DFT results

β-Si₃N₄ [P6₃/m, no. 176], Nb_Si center, direction-averaged, q = +1, n_def = 1e20 cm⁻³, carrier-phonon scattering not included by HSE06 (partly with r2SCAN force constants) + T-matrix and Boltzmann transport (remark: the same calculation in r2SCAN missed its lab check on dopants that give free carriers; the defect's scattering is probably a little low; may not be converged in the phonon mesh; this method makes the pure crystal's conductivity far too high) → added thermal resistivity at 300 K 8.2 m K/kW